First-principles data

According to rev-vdW-DF2//r2SCAN+rVV10, the reaction GeH4(g) + Cl* → GeH3* + HCl(g) (exchange with a surface group; the two bonds swap partners) at a surface Ge atom on Ge(001)-(2×1):Cl (surface cell area 2.56 nm²) (remark: not checked against measurements) has an E$_{ads}$ before reaction (negative = bound) of -0.11 eV, an overall reaction energy, from separated reactants to separated products of 0.00 eV, a reaction energy from separated reactants to adsorbed products, before desorption of -0.06 eV and a desorption energy of the gas-phase product of 0.06 eV.

According to HSE06-D3(BJ)//r2SCAN+rVV10, the reaction (O)2Si(SiCl3)Cl* + H2O → (O)2Si(SiCl3)(OH)* + HCl (co-reactant's ligand exchange; following O-H* + Si2Cl6 → O-Si(SiCl3)Cl2* + HCl and then O-H* + O-Si(SiCl3)Cl2* → (O)2Si(SiCl3)Cl* + HCl; the grafted Si is bonded to two O of the surface; SiCl3 = trichlorosilyl) on a-SiO$_{2}$ slab with a surface OH concentration of 4.1 per nm² (1.45 nm² surface cell) (remark: not checked against measurements; one patch of a glass that a learned potential made) has an adsorption energy E$_{ads}$ of the reactant (negative = exothermic) of -0.52 eV, an energy of the separated products relative to the separated reactants of 0.00 eV, a reaction energy from isolated reactants to adsorbed products (before desorption) of -0.44 eV and an E$_{des}$ of the gas-phase product of 0.44 eV.